First-principles data

Q: What does HSE06 give for AmNa2AtO6 (#148)?
A: The theoretical smallest direct band-gap energy E_g,dir is 1.71 eV.

Task: estimate the HSE06 result for ZnBaO2 (#33).
Answer: theoretical smallest direct band-gap energy E_g,dir 3.82 eV and theoretical band-gap energy (incl. SOC) 3.76 eV